First-principles data

crystal; symmetry; case; functional; result
Ti2RhC; R-3m; B substituting for C, 1 in 7; r2SCAN; "a 3.005 Å; cell length c 19.60 Å; mean distance between the dopant and its 6 nearest neighbours 2.159 Å; per-atom volume change ΔV/V0 0.831 %"
BaTiNiP2; I-4m2; Pd incorporated on the Ni sublattice (Pd_{Ni}), site fraction 1/5; r2SCAN; "a 3.962 Å; cell length c 13.04 Å; mean distance between the dopant and its 4 nearest neighbours 2.501 Å; per-atom volume change ΔV/V0 1.313 %"
IrRh6Zn; P4/mmm; -; r2SCAN; "a 3.800 Å; cell length c 7.618 Å"
Sn2WMoS8; P-6m2; -; r2SCAN+rVV10; "a 3.374 Å; cell length c 24.59 Å"
AlB2; P6/mmm; Ag incorporated on the Al sublattice (Ag_{Al}), site fraction 1/24; r2SCAN; "a 3.002 Å; cell length c 3.281 Å; mean distance between the dopant and its 12 nearest neighbours 2.459 Å; per-atom volume change ΔV/V0 0.956 %"
Hf5Pd3; P4/mmm; Au incorporated on the Pd sublattice (Au_{Pd}) (site 1 of 2), site fraction 1/12; r2SCAN; "a 3.258 Å; cell length c 14.47 Å; mean distance between the dopant and its 8 nearest neighbours 2.916 Å; per-atom volume change ΔV/V0 0.596 %"
B-V2O5; C2/c; N substituting for O (site 1 of 3), 5% N; HSE06; "a 11.87 Å; lattice parameter b 4.667 Å; cell length c 5.382 Å; mean distance between the dopant and its 2 nearest neighbours 1.863 Å; per-atom volume change ΔV/V0 1.239 %"
ordered BaMg2In0.5Ga1.5; P-4m2; -; r2SCAN; "a 4.793 Å; cell length c 11.73 Å"